First-principles data

Formula, Symmetry, System, Functional, Remark, Surface energy per unit area [J/m^2]
marcasite-type nickel diselenide, No. 58, "(100) facet, 9.7 Å slab", MS-PBEl, doubtful: it includes the strain energy of another functional's geometry, 0.63